{"compound": "β-Si3N4(0001) with 6.0 NH2 and 6.0 NH per nm²", "system": "reaction N-H* + BF3 → N-BF2* + HF (first ligand exchange), 1.50 nm² cell", "method": "transition-state theory on r2SCAN+rVV10", "remark": "this method missed its lab check on barriers; a lower path may exist", "log10 of the rate of crossing the barrier in s⁻¹ (from the gas at 1 Torr, per free site, 400 °C)": -0.1, "log10 of the rate constant of crossing the barrier in s⁻¹ (from the adsorbed state, 100 °C)": -7.9, "log10 of the rate constant of crossing the barrier in s⁻¹ (from the adsorbed state, 200 °C)": -3.5, "log10 of the rate constant of crossing the barrier in s⁻¹ (from the adsorbed state, 300 °C)": -0.7, "log10 of the rate constant of crossing the barrier in s⁻¹ (from the adsorbed state, 400 °C)": 1.3}